According to SevenNet-0+D3(BJ) (machine-learned potential), Ge1 O8 Sr6 in Fm-3m has a Poisson's ratio from the Hill-averaged bulk and shear moduli of 0.259, a longitudinal sound velocity v_l (polycrystalline) of 5.829 km s⁻¹, a polycrystalline shear wave velocity of 3.326 km s⁻¹ and a Debye characteristic temperature from elastic data of 430.5 K.
According to DFT-r2SCAN, Nb3 W5 in Im-3m has a Poisson's ratio from the Hill-averaged bulk and shear moduli of 0.328, a longitudinal sound velocity v_l (polycrystalline) of 5.160 km s⁻¹, a polycrystalline shear wave velocity of 2.610 km s⁻¹ and a Debye characteristic temperature from elastic data of 341.6 K.
According to DFT-PBEsol, In2 Ir1 Rh1 in Pmmm has a Poisson's ratio from the Hill-averaged bulk and shear moduli of 0.348, a longitudinal sound velocity v_l (polycrystalline) of 4.520 km s⁻¹, a polycrystalline shear wave velocity of 2.183 km s⁻¹ and a Debye characteristic temperature from elastic data of 287.6 K.
At the LDA+U level, gallium vanadate in F-43m shows a Poisson's ratio from the Hill-averaged bulk and shear moduli of 0.416, a longitudinal sound velocity v_l (polycrystalline) of 7.338 km s⁻¹, a polycrystalline shear wave velocity of 2.788 km s⁻¹ and a Debye characteristic temperature from elastic data of 336.8 K.
At the PET-OMAD-S (machine-learned potential) level, rock-salt YSe in Fm-3m shows a Poisson's ratio from the Hill-averaged bulk and shear moduli of 0.358.
According to DFT-PBEsol, VTaNbIr in F-43m has a Poisson's ratio from the Hill-averaged bulk and shear moduli of 0.302, a longitudinal sound velocity v_l (polycrystalline) of 5.330 km s⁻¹, a polycrystalline shear wave velocity of 2.837 km s⁻¹ and a Debye characteristic temperature from elastic data of 380.3 K.
According to DFT-PBEsol, Mg2 Pd1 Pt1 in Cmmm has a Poisson's ratio from the Hill-averaged bulk and shear moduli of 0.308, a longitudinal sound velocity v_l (polycrystalline) of 4.518 km s⁻¹, a polycrystalline shear wave velocity of 2.378 km s⁻¹ and a Debye characteristic temperature from elastic data of 318.3 K.
According to DFT-PBEsol, Hf1 Mo1 Ta1 W1 in Pm has a Poisson's ratio from the Hill-averaged bulk and shear moduli of 0.358, a longitudinal sound velocity v_l (polycrystalline) of 4.391 km s⁻¹, a polycrystalline shear wave velocity of 2.067 km s⁻¹ and a Debye characteristic temperature from elastic data of 268.9 K.
At the DFT-PBEsol level, Cu3 Mn1 Ni4 in Fmm2 shows a Poisson's ratio from the Hill-averaged bulk and shear moduli of 0.315, a longitudinal sound velocity v_l (polycrystalline) of 5.730 km s⁻¹, a polycrystalline shear wave velocity of 2.975 km s⁻¹ and a Debye characteristic temperature from elastic data of 446.3 K.
At the DFT-PBEsol level, Nb1 Ru1 V1 W1 in F-43m shows a Poisson's ratio from the Hill-averaged bulk and shear moduli of 0.304, a longitudinal sound velocity v_l (polycrystalline) of 5.897 km s⁻¹, a polycrystalline shear wave velocity of 3.129 km s⁻¹ and a Debye characteristic temperature from elastic data of 424.2 K.
At the HSE12 level, Ca1 Sn1 Zn1 in F-43m shows a Poisson's ratio from the Hill-averaged bulk and shear moduli of 0.215, a longitudinal sound velocity v_l (polycrystalline) of 4.333 km s⁻¹, a polycrystalline shear wave velocity of 2.611 km s⁻¹ and a Debye characteristic temperature from elastic data of 294.0 K.
At the HSEsol level, TiOs2Sn in Fm-3m shows a Poisson's ratio from the Hill-averaged bulk and shear moduli of 0.268, a longitudinal sound velocity v_l (polycrystalline) of 5.685 km s⁻¹, a polycrystalline shear wave velocity of 3.198 km s⁻¹ and a Debye characteristic temperature from elastic data of 428.9 K.